* TiSi [Pnma], Be on Si's site: RPBE on r2SCAN geometries (remark: not checked against measurements) defect formation energy of dissolved Be, chemical potentials fixed by bulk Be and bulk Si 0.69 eV
* IrAl [Pm-3m, cubic], Au(Ir) center: PBEsol on r2SCAN geometries (remark: not checked against measurements) defect formation energy of dissolved Au, chemical potentials fixed by bulk Au and bulk Ir 1.99 eV
* Na2Si2O5 glass, one H2O molecule, lowest-energy site in one cell, centered 2.28 Å from the nearest atom of the pristine glass, shortest contact H–O 1.58 Å: rev-vdW-DF2 on r2SCAN+rVV10 geometries (remark: not checked against measurements; a learned potential made the glass; bonds of the glass change; for the intact gas, which may also react with the glass) gas insertion energy E_ins (w.r.t. the free gas, negative for binding) -1.01 eV
* V2AlC [P6_3/mmc, hexagonal], Pd(V) center: RPBE on r2SCAN geometries (remark: not checked against measurements) defect formation energy of dissolved Pd, chemical potentials fixed by bulk Pd and bulk V 1.89 eV
* single Rh interstitial in amorphous sp² BN, q = 0, average of the lowest-energy sites of the cells: r2SCAN (remark: not checked against measurements; the glass is a bond-switching model; the guest binds to a flaw of the glass in some cells; the glass settled further in some cells) solution energy referenced to bulk Rh 1.18 eV, E_sol (ref. free Rh atom) -4.23 eV
* MoC [P-6m2, hexagonal], F(i) center, most stable configuration, F chemical potential from HF (reactant) and H2 (product): r2SCAN+rVV10 on rescaled r2SCAN geometries (remark: not checked against measurements) solution energy E_sol excluding zero-point energy 4.74 eV, dissolution energy with r2SCAN zero-point correction 4.74 eV
* Ti3SiC2 [P6_3/mmc, hexagonal], Ta(i) center: r2SCAN (remark: not checked against measurements; it pushes an atom of Ti off its site) solution energy of Ta relative to bulk Ta 2.44 eV
* TiB2 [P6/mmm], interstitial Ir: optB86b-vdW on r2SCAN geometries (remark: not checked against measurements; may not be converged with the cell's size; it pushes an atom of B off its site) solution energy of Ir relative to bulk Ir 9.98 eV
* VC [Fm-3m, cubic], B bound to the C vacancy, 6 V around B, vacancy creation plus B insertion, α-boron and elemental C reservoirs: r2SCAN+rVV10 on rescaled r2SCAN geometries (remark: not checked against measurements; run without spin, though r2SCAN would give the crystal moments) solution energy E_sol excluding zero-point energy 0.24 eV
* added Au atom in a-SiO2, charge state q = +2, electron chemical potential at midgap, average over the cells' most stable sites: PBEsol on r2SCAN geometries (remark: not checked against measurements; a learned potential made the glass) solution energy referenced to bulk Au 6.79 eV, E_sol (ref. free Au atom) 3.06 eV
* interstitial Ir in organosilicate glass (SiCOH) with a methyl-to-Si ratio of 1, q = 0, average of the lowest-energy sites of the cells: HSE06 on r2SCAN geometries (remark: not checked against measurements; the glass is a bond-switching model) E_sol (ref. free Ir atom) -2.58 eV
* Ta5N6 [P6_3/mcm, hexagonal], Nb(Ta) center, lowest-energy inequivalent site: r2SCAN (remark: not checked against measurements; the ideal crystal is unstable in this method) defect formation energy of dissolved Nb, chemical potentials fixed by bulk Nb and bulk Ta -0.09 eV
* single Ta atom inserted into an amorphous SiN:H network with 20 at.% H, charge state q = +1, electron chemical potential at midgap, average over the cells' most stable sites: HSE06 on r2SCAN geometries (remark: not checked against measurements; the glass is a bond-switching model; the glass settled further in some cells) E_sol (ref. free Ta atom) -5.89 eV
* RuAl [Pm-3m, cubic], K(Al) center, rich limits from the elemental reference phases or the onset of spontaneous vacancy formation, neglecting secondary compound phases: RPBE on r2SCAN geometries (remark: not checked against measurements) solution energy of K under Ru-rich conditions, relative to bulk K 6.75 eV, solution energy of K under Al-rich conditions, relative to bulk K 8.02 eV
* TaSi2 [P6222], interstitial Cl, most stable site, Cl next to 6 Si and 2 Ta, host Si displaced off the lattice sites, Cl taken from HCl with release of H2: r2SCAN (remark: not checked against measurements) solution energy E_sol excluding zero-point energy 7.66 eV, solution energy E_sol including zero-point energy 7.66 eV
* ZrSi2 [Cmcm], interstitial F, most stable site, F next to 1 Si and 1 Zr, F taken from HF with release of H2: PBEsol on rescaled r2SCAN geometries (remark: not checked against measurements) solution energy E_sol excluding zero-point energy 2.35 eV, dissolution energy with r2SCAN zero-point correction 2.30 eV
* ZrB2 [P6/mmm], K on Zr's site, rich limits set by the pure elements or spontaneous vacancies, ignoring other compounds: optB86b-vdW on r2SCAN geometries (remark: not checked against measurements; may not be converged with the cell's size) solution energy of K under Zr-rich conditions, relative to bulk K 7.01 eV, solution energy of K under B-rich conditions, relative to bulk K 3.85 eV
* V2N [P-31m], Ag on N's site, the lowest of the inequivalent sites: optB86b-vdW on r2SCAN geometries (remark: not checked against measurements) defect formation energy of dissolved Ag, chemical potentials set by bulk Ag and N2 8.83 eV
* HfB2 [P6/mmm, hexagonal], Na(i) center: optB86b-vdW on r2SCAN geometries (remark: not checked against measurements; may not be converged with the cell's size) solution energy of Na relative to bulk Na 12.37 eV
* CuAl2 [I4/mcm, tetragonal], Sc(Al) center, rich limits from the elemental reference phases or the onset of spontaneous vacancy formation, neglecting secondary compound phases: optB86b-vdW on r2SCAN geometries (remark: not checked against measurements) solution energy of Sc under Cu-rich conditions, relative to bulk Sc -1.01 eV, solution energy of Sc under Al-rich conditions, relative to bulk Sc -0.77 eV
* W2C [P-31m, trigonal], Re(W) center: r2SCAN (remark: not checked against measurements) defect formation energy of dissolved Re, chemical potentials fixed by bulk Re and bulk W 0.48 eV
* Ni3Si [Pm-3m, cubic], Ag(Ni) center, rich limits from the elemental reference phases or the onset of spontaneous vacancy formation, neglecting secondary compound phases: optB86b-vdW on r2SCAN geometries (remark: not checked against measurements) solution energy of Ag under Ni-rich conditions, relative to bulk Ag 1.76 eV, solution energy of Ag under Si-rich conditions, relative to bulk Ag 1.15 eV
* added Rh atom in a-SrTiO3, charge state q = +3, electron chemical potential at midgap, average over the cells' most stable sites: HSE06 on r2SCAN geometries (remark: not checked against measurements; a learned potential made the glass) E_sol (ref. free Rh atom) -2.89 eV
* Ta [Im-3m, cubic], La(Ta) center: RPBE on r2SCAN geometries (remark: not checked against measurements) solution energy of La relative to bulk La 2.38 eV